Task: estimate the r2SCAN+rVV10 result for layered hexagonal ZnO alloyed with Mg (75% of the cation sublattice), flat layers imposed (zero external stress, random alloy modelled by one Mg36Zn12O48 SQS) (remark: not checked against measurements).
Answer: energy relative to the wurtzite phase -52.0 meV per formula unit

Task: estimate the r2SCAN ΔSCF on r2SCAN+rVV10 geometries result for a B atom (in B2H5; bonded to 3 H and B, and to 2 Rh of the surface; one of 2 alike) of reacted B2H6 (split into B2H5 (on Rh) and H (on Rh)) on pristine rhodium (111) substrate (surface concentration Γ = 1.01 nm⁻²) (remark: its lab check passed, but had no case like this; other products may be lower).
Answer: core-level B 1s binding energy (from the Fermi level, calibrated to one measured line) 188.93 eV

Task: estimate the hybrid DFT (HSE06) result for a single Cl atom adsorbed on a suspended 2H-MoTe2 monolayer (remark: such values missed their lab check).
Answer: transition level above valence band (+1/0) 0.38 eV, transition level below conduction band (+1/0) 1.19 eV, transition level relative to the vacuum level (+1/0) -4.83 eV, transition level above valence band (0/-1) 0.60 eV, transition level below conduction band (0/-1) 0.97 eV and transition level relative to the vacuum level (0/-1) -4.62 eV

Task: estimate the LAK on r2SCAN geometries result for an O atom (bonded to 1 Ga and 3 Zn; 3.22 Å from the defect) at interstitial H (charge +1; as a hydroxyl; nearest metals Ga at 2.4 Å, Zn at 2.5 Å, Zn at 2.6 Å, Ga at 2.8 Å and Zn at 3.1 Å) in amorphous GaZnO_x (Ga/Zn = 1/2) (remark: such values missed their lab check; a learned potential made the glass).
Answer: quadrupole coupling C_Q of ¹⁷O 2.21 MHz